Calculated properties

With SevenNet-0 (machine-learned potential), we obtain for a neutral Ni vacancy defect (Vac_Ni) (site 2 of 4) in tetragonal Ni9TiZn2 (P4/mmm) (48-atom cell, from the pure elements) a defect formation energy of 1.17 eV.
Calculations on the (10-10) surface of MgIn2P2 (P63/mmc) (13.6 Å film) with r2SCAN+D4 yield a density of states within about 0.2 eV of the Fermi level of 0.418 states/eV per atom.
Measurements on HgSe (F-43m) find a band gap of 0.0 eV (zero-gap material). With r2SCAN+D3(BJ), we obtain for cinnabar-type mercury selenide a calculated widest gap near the Fermi level of 0.860 eV and a calculated gap between filled and empty levels of 0.860 eV.
With HSEsol, we obtain for orthorhombic MoNiP(010) surface (Pnma) (10.9 Å film) a work function of 4.74 eV.